crystal  space group  case  experimental value  functional  result
rock salt sodium fluoride  -  -  formation enthalpy = -573.6 kJ/mol (villiaumite, 298 K)  SevenNet-l3i5 (machine-learned potential)  enthalpy of formation -2.76 eV atom⁻¹
Ga$_{2}$PSb  P$\bar{4}$m2  on the lattice of In2PSb  -  PBEsol+D3(BJ)  calculated bandgap energy 0.00 eV